compound & symmetry & method & bulk modulus [GPa] \\
\hline
TiNbGa & P63/mmc & DFT (r2SCAN) & 154 \\
orthorhombic Cu5 Y2 Zn5 & Pmmm, No. 47 & DFT (r2SCAN) & 108 \\
orthorhombic Ga2 Mg1 Zn1 & Pnma, No. 62 & DFT (r2SCAN) & 66 \\
tetragonal Ga4 Ni3 Ru1 & P4/mmm, No. 123 & DFT (r2SCAN) & 186 \\
orthorhombic Bi1 Mg6 Zr1 & Amm2, No. 38 & DFT (r2SCAN) & 49 \\
V7Ge & Pm-3 & DFT (r2SCAN) & 194 \\
rhombohedral Ag1 Bi1 O8 S2 & R$\bar{3}$, No. 148 & DFT (r2SCAN) & 46 \\
cubic Au1 S4 Zr2 & Fd$\bar{3}$m, No. 227 & DFT (r2SCAN) & 92 \\
tetragonal Co1 Mg1 Pd6 & P4/mmm, No. 123 & DFT (r2SCAN) & 155 \\
C6H6CdCl2N4 & P21/c & r2SCAN+rVV10 & 19 \\
monoclinic Ag2 Hg1 S1 Sn1 Te3 & Cm, No. 8 & r2SCAN+rVV10 & 40 \\
TaS3 & P21/m & r2SCAN+rVV10 & 55 \\
Ba3Pt4Sn4 & I-43m & DFT (r2SCAN) & 74 \\
tetragonal Bi2 La1 Y2 & P4/mbm, No. 127 & r2SCAN+rVV10 & 58 \\
monoclinic Ga3 Rh1 Zr2 & Cm, No. 8 & DFT (r2SCAN) & 136 \\
monoclinic La6 S2 Se1 Te3 & C2/m, No. 12 & r2SCAN+rVV10 & 69 \\